{"compound": "AlB4BeMn4", "space_group": "No. 51", "method": "r2SCAN", "volume [Å³/atom]": 9}
{"compound": "F5GeScSe", "space_group": "No. 74", "method": "GW (G0W0 from HSE06)", "calculated band gap [eV]": 4.6}